orthorhombic Rb2Li3GaO4 (space group Ibam) / r2SCAN meta-GGA / n(O 2p) per atom summed over filled states: 5.3 / oxygen 2p band centre (filled states only, valence band top at zero): -1.12 eV